HSEsol gives KGeTaO5 (Pna21) a total magnetic moment per atom of 0.00 μB/atom.
r2SCAN+U predicts that FrF (Pm-3m) has a total magnetic moment per atom of 0.00 μB/atom.
DFT-r2SCAN gives Mn3Sr2PN3 (Imm2) a total magnetic moment per atom of 0.00 μB/atom.
r2SCAN+rVV10 predicts that TiMn2NiO6 (R3) has a ΔEf of -2.31 eV atom⁻¹.
DFT-PBE gives ReCrEuB6 (Imm2) a total magnetic moment per atom of 0.68 μB/atom.
DFT-r2SCAN gives Pb2KCsF6 (Fm-3m) a ΔEf of -2.64 eV atom⁻¹.
PBE0 predicts that AgLu17Sr6O32 (Pm) has a mass density of 8.86 g cm⁻³.
r2SCAN+rVV10 predicts that CrSF (Pmmn) has a mass density of 3.72 g cm⁻³, an energy above the lowest-energy combination of other phases of 134 meV per atom and a cohesive energy of 4.42 eV atom⁻¹.
DFT-r2SCAN gives NaAlSnS4 (I-4) a ΔEf of -0.99 eV atom⁻¹.
r2SCAN+rVV10 gives Mn3K2O4 (Ibam) a ΔEf of -1.80 eV atom⁻¹.
r2SCAN+rVV10 predicts that KSb4F13 (I4/m) has a theoretical minimum direct energy gap of 5.20 eV.
DFT-r2SCAN gives CsInTe2 (I4/mcm) a r2SCAN-calculated ε_inf of 6.07.
DFT-PBE predicts that W6Co7 (R-3m) has a maximum local magnetic moment of 1.08 Bohr magnetons, a magnetization of 0.13 T, an absolute DOS spin polarization at EF of 8 % and an energy change from FM to the most stable non-FM ordering of 0.0 meV per magnetic atom.
DFT-HSE06 predicts that ThAuNTe (P4/nmm) has a theoretical minimum direct energy gap of 1.27 eV.
DFT-r2SCAN gives BaSr2UO6 (Pc) a bulk modulus K of 99 GPa.
a learned potential (on structures that it relaxed and DFT didn't) gives SnPtY (P-62m) (ion: Y, by: vacancy, directions: 1) a MLIP migration energy for vacancy-mediated Y diffusion along the most favorable pathway of 2.47 eV.